Calculated properties

a calculation of effective masses (r2SCAN on HSE06's structure, without spin-orbit coupling) predicts that Sr$_{3}$PbSe$_{2}$S$_{2}$ (space group I4/mmm, tetragonal) has a hole mass in the lightest direction of 0.17 mₑ, a holes' distance to the next band at their edge of 1.02 eV, an electrons' least distance to the next band, among the states near their edge of 0.04 eV, a holes' least distance to the next band, among the states near their edge of 0.94 eV, a distance from the electrons' edge to the other spin's of 0.00 eV and a distance from the holes' edge to the other spin's of 0.00 eV.

PBEsol, on the structure from r2SCAN predicts that KNi$_{2}$S$_{3}$ (potassium nickel sulfide) (space group P-3m1, trigonal) has an electronic permittivity in PBEsol of 13.61.

DFT (r2SCAN) predicts that Rb$_{4}$UO$_{5}$ (rubidium uranium oxide) (space group I4, tetragonal) has a Debye mean of the sound speeds of 1.75 km/s, a highest sound speed in any direction of 3.15 km/s, a lowest sound speed in any direction of 1.18 km/s, an acoustic impedance of a polycrystal of 14.8 MRayl and a least lattice thermal conductivity at 300 K by Cahill's model of 0.43 W/(m K).

DFT (LDA) predicts that YIrC (yttrium iridium carbide) (space group P4/mmm, tetragonal) has a net magnetic moment of 0.0 μB/atom.

HSE06 with spin-orbit coupling gives MoTeSe (space group Pnma, orthorhombic) a calculated band gap of 1.4 eV.

DFT (r2SCAN) predicts that CaMgSi (calcium magnesium silicide) (space group Pnma, orthorhombic) has a density of 2.24 g/cm³, an energy above competing phases of -80 meV/atom and a cohesive energy of 3.32 eV/atom.

r2SCAN+rVV10 predicts that NaYI₃ (space group #188) has a least plasma energy over polarisations of 0.85 eV and a share of sunlight that a flat surface absorbs of 78 %.

DFT (r2SCAN) predicts that NaV$_{2}$ReO$_{9}$ (sodium vanadium rhenium oxide) (space group P4/n, tetragonal) has a calculated least direct gap of 1.19 eV.

phonons alone in r2SCAN, at 300 K gives intermetallic KIn$_{4}$ (space group I4/mmm, tetragonal) a mean free path of electrons at 300 K in r2SCAN of 12.2 nm.

DFT (r2SCAN) predicts that CaMg$_{2}$GaN$_{3}$ (calcium magnesium gallium nitride) (space group R3m, rhombohedral) has a largest coupling k² of a plate's longitudinal thickness vibration of 2.7 %, a largest longitudinal piezoelectric strain coefficient d of 6.1 pC/N, a largest longitudinal piezoelectric stress coefficient of 1.03 C/m², a largest longitudinal piezoelectric voltage coefficient g of 45.5 mV m/N, a hydrostatic piezoelectric coefficient of 0.8 pC/N and a largest piezoelectric shear coefficient of any cut of 11.3 pC/N.

Boltzmann transport at a constant relaxation time (r2SCAN's bands fitted to HSE06's, with spin-orbit coupling) predicts that Sr$_{2}$AlVO$_{6}$ (strontium aluminum vanadium oxide) (space group Fm-3m, cubic) (temperature: 600, bands: hse06, doping: 21) has a Seebeck coefficient with 10²¹ holes per cm³ at 600 K from the bands alone of 206 μV/K, a conductivity mass with 10²¹ holes per cm³ at 600 K of 1.74 mₑ, a complexity factor with 10²¹ holes per cm³ at 600 K of 4.9, a peak power factor with holes at 600 K for 10 fs of 68.6 μW/(cm K²), a peak power factor with holes at 600 K for 10 fs along the best axis of 68.6 μW/(cm K²) and a ratio of the best axis's peak power factor with holes at 600 K to the worst axis's at that doping of 1.0.

DFT (r2SCAN) gives intermetallic LaRu$_{2}$Al (space group R-3m, rhombohedral) a density of 8.29 g/cm³, a cohesive energy of 5.40 eV/atom and a states at Fermi level of 0.708 per eV per atom.